DFT results

* Cs₃K₂AuSb₂ [R3̄m, No. 166]: r²SCAN+rVV10 Au NQCC (absolute value) 699 MHz, highest Au NQR frequency 350 MHz
* Cs₂AuF₆ [C2/m, No. 12]: r²SCAN Au NQCC (absolute value) 348 MHz, highest Au NQR frequency 174 MHz
* CuNi₂IrO₆ [P1, No. 1]: r²SCAN+U Ir NQCC (absolute value) 257 MHz, highest Ir NQR frequency 134 MHz
* Sr2Ir2Al [C2/c]: r²SCAN Ir NQCC (absolute value) 590 MHz, highest Ir NQR frequency 298 MHz
* VRuRhIr [Pmmm, No. 47]: r²SCAN Ru NQCC (absolute value) 13.9 MHz, electric field gradient Vzz at Ir -3.32 ×10²¹ V/m², EFG asymmetry (Ir) 0.13
* HfZrFe₂Ir₂Al₂ [P4̄m2, No. 115]: r²SCAN Ir NQCC (absolute value) 16.9 MHz, highest Ir NQR frequency 9.31 MHz
* CuAuSe₂ [C2/m, No. 12]: r²SCAN+rVV10 Au NQCC (absolute value) 546 MHz, highest Au NQR frequency 273 MHz
* Ti3PdAu [I4mm]: r²SCAN Au NQCC (absolute value) 318 MHz, highest Au NQR frequency 159 MHz
* MnAuZn₄ [P6/mmm, No. 191]: r²SCAN Au NQCC (absolute value) 136 MHz, highest Au NQR frequency 67.8 MHz
* RuAu₂Zn₅ [I4/mmm, No. 139]: r²SCAN Au NQCC (absolute value) 94.6 MHz, highest Au NQR frequency 47.3 MHz
* PdAg₆Au [P6̄m2, No. 187]: r²SCAN Au NQCC (absolute value) 26.4 MHz, highest Au NQR frequency 13.2 MHz
* Hf₄NiIr₃ [I4/mmm, No. 139]: r²SCAN Ni NQCC (absolute value) 0.799 MHz, highest Ni NQR frequency 0.400 MHz
* Ca₂CoRh₂Ir₂B₄ [Fmmm, No. 69]: r²SCAN Ir NQCC (absolute value) 339 MHz, highest Ir NQR frequency 171 MHz
* Tc₃Ir [P6₃/mmc, No. 194]: r²SCAN Ir NQCC (absolute value) 115 MHz, highest Ir NQR frequency 57.5 MHz
* SrAuScTe₃ [Pnma, No. 62]: r²SCAN+rVV10 Au NQCC (absolute value) 66.1 MHz, highest Au NQR frequency 33.1 MHz
* SrIrAl [Pbcm, No. 57]: r²SCAN Ir NQCC (absolute value) 334 MHz, highest Ir NQR frequency 168 MHz
* Mg8Ni2Ir [C2/m]: r²SCAN Ir NQCC (absolute value) 161 MHz, highest Ir NQR frequency 83.5 MHz
* Cs₃AuS₂ [R3̄c, No. 167]: r²SCAN+rVV10 Au NQCC (absolute value) 804 MHz, highest Au NQR frequency 402 MHz
* Ba₃AuGa [C2/m, No. 12]: r²SCAN Ga NQCC (absolute value) 19.0 MHz, highest Ga NQR frequency 9.59 MHz
* BaSrHg₄ [P6/mmm, No. 191]: r²SCAN Hg NQCC (absolute value) 320 MHz, highest Hg NQR frequency 160 MHz
* Ca2AuIn7 [P-4m2]: r²SCAN Au NQCC (absolute value) 163 MHz, highest Au NQR frequency 81.4 MHz
* Mg₂Hg₂OF₆ [Fd3̄m, No. 227]: r²SCAN Hg NQCC (absolute value) 273 MHz, highest Hg NQR frequency 136 MHz, EFG asymmetry (F) 0.25
* Hf₂RuIr [P4/mmm, No. 123]: r²SCAN Ru NQCC (absolute value) 2.68 MHz, highest Ru NQR frequency 0.804 MHz, electric field gradient Vzz at Ir -7.56 ×10²¹ V/m², EFG asymmetry (Ir) 0.00, Ir NQCC (absolute value) 149 MHz, highest Ir NQR frequency 74.5 MHz
* Li₂IrPdN [P4/mmm, No. 123]: r²SCAN Ir NQCC (absolute value) 699 MHz, highest Ir NQR frequency 349 MHz